r²SCAN run on tetragonal AlZn2CuS4 (I-42m) finished: shear modulus μ = 36.9 GPa, modulus of elasticity = 96.3 GPa, lateral contraction ratio ν = 0.31, ρ = 3.83 g/cm^3, bulk modulus B = 83.0 GPa, universal anisotropic index = 0.86